intermetallic CaRhIrSn2 (100) in P4/nmm, #129, 4.4 Å thick layer by vdW-DF3-opt1 (remark: doubtful: it includes the strain energy of another functional's geometry) → surface formation energy 1.05 J/m²
MgBe2P2 (magnesium beryllium phosphide) in P-3m1, #164, (11-20) face, 7.3 Å thick layer by SevenNet-0+D3(BJ) (machine-learned potential) → surface formation energy 1.27 J/m²
Ti5WCo4 in P4/mmm, (110) surface, 4.3 Å film by r2SCAN → surface formation energy 2.13 J/m²
Pt6Ni5P (platinum nickel phosphide) in Immm, #71, (001) face, 5.7 Å thick layer by r²SCAN+rVV10 (remark: doubtful: it includes the strain energy of another functional's geometry) → surface formation energy 2.64 J/m²
intermetallic CaCuBi (10-10) in P-62m, #189, 12.4 Å thick layer by PET-MAD-S 1.6 (machine-learned potential) → surface formation energy 0.72 J/m²
SrS3 in Aea2, (100) surface, 6.7 Å film by MS-B86bl → surface formation energy 0.19 J/m²
η-AuSn4 (100) in Ccce, #68, 6.6 Å thick layer by PET-MAD-S 1.6 (machine-learned potential) → surface formation energy 0.34 J/m²
Hf2NiGe2 in C2/m, (010) surface, 3.9 Å film by PBEsol → surface formation energy 2.08 J/m²
Si2CGe (010) in C2/m, #12, 7.0 Å thick layer by LDA (remark: doubtful: it includes the strain energy of another functional's geometry) → surface formation energy 1.09 J/m²
intermetallic ScPdGa (10-10) in P-62m, #189, 18.9 Å thick layer by PBEsol → surface formation energy 1.78 J/m²
intermetallic Mg2Au3Bi (110) in P4/mmm, #123, 7.1 Å thick layer by HSE12s (remark: doubtful: it includes the strain energy of another functional's geometry) → surface formation energy 0.63 J/m²
YSbS3 (010) in P21/m, #11, 12.2 Å thick layer by BLYP (remark: doubtful: it includes the strain energy of another functional's geometry) → surface formation energy 0.18 J/m²
intermetallic TiCoPtGa (100) in I-4m2, #119, 3.9 Å thick layer by SCAN+rVV10 (remark: doubtful: it includes the strain energy of another functional's geometry) → surface formation energy 2.51 J/m²
Ta5Mo2 in I4/mmm, (100) surface, 8.1 Å film by EAM (force field) → surface formation energy 2.44 J/m²
MgPb4S4Se in Imm2, (100) surface, 6.1 Å film by revTPSS (remark: doubtful: it includes the strain energy of another functional's geometry) → surface formation energy 0.71 J/m²
intermetallic Ta11W (010) in Cmmm, #65, 13.9 Å thick layer by PBEsol → surface formation energy 2.65 J/m²
scheelite LuNbO4 (001), 10.7 Å thick layer by r2SCAN → surface formation energy 1.03 J/m²
intermetallic Ti4Mo (110) in I4/m, #87, 10.1 Å thick layer by HSE06 (remark: doubtful: it includes the strain energy of another functional's geometry) → surface formation energy 1.74 J/m²
Fe4Ge (iron germanide) in I4/m, #87, (110) face, 13.1 Å thick layer by HSE06 (remark: doubtful: it includes the strain energy of another functional's geometry) → surface formation energy 2.41 J/m²
Hf2NiAsP (10-10) in P63/mmc, #194, 13.0 Å thick layer by LDA (remark: doubtful: it includes the strain energy of another functional's geometry) → surface formation energy 2.23 J/m²
intermetallic Sr2Au2Bi (110) in Cmmm, #65, 9.0 Å thick layer by r2SCAN → surface formation energy 0.84 J/m²
MgScZn3 in Cmcm, (001) surface, 8.7 Å film by r2SCAN → surface formation energy 1.38 J/m²
MgHg2Zn2Se5 in I-4m2, (100) surface, 4.2 Å film by r2SCAN → surface formation energy 0.28 J/m²
intermetallic CaPd2Sn (10-10) in P63/mmc, #194, 7.9 Å thick layer by vdW-DF-C09 (remark: doubtful: it includes the strain energy of another functional's geometry) → surface formation energy 1.44 J/m²
AgCdInS3 (silver cadmium indium sulfide) in Cm, #8, (010) face, 4.1 Å thick layer by HSE06 → surface formation energy 0.30 J/m²
intermetallic SrAg4 (100) in I4/mmm, #139, 8.6 Å thick layer by PET-OMAD-S (machine-learned potential) → surface formation energy 0.77 J/m²
D03 Mg3Tb (110), 5.1 Å thick layer by PBEsol → surface formation energy 0.87 J/m²
TlAuI6 (thallium gold iodide) in C2/m, #12, (010) face, 11.2 Å thick layer by MACE-MPA-0 (machine-learned potential) → surface formation energy 0.06 J/m²
Y4RhNi in C2/c, (001) surface, 7.6 Å film by r2SCAN → surface formation energy 1.14 J/m²
Nb2S (niobium sulfide) in C2/m, #12, (100) face, 13.6 Å thick layer by PBEsol → surface formation energy 1.17 J/m²
intermetallic V2Pd5 (001) in C2/c, #15, 10.5 Å thick layer by HISS (remark: doubtful: it includes the strain energy of another functional's geometry) → surface formation energy 1.54 J/m²
Nb3CN2 (10-10) in P-62m, #189, 8.9 Å thick layer by r2SCAN → surface formation energy 2.82 J/m²